Computed values

- ZrAl17B36 (space group R-3m): MS2 electronic DOS in a window of about ±0.4 eV centered on the Fermi energy 0.107 states/eV per atom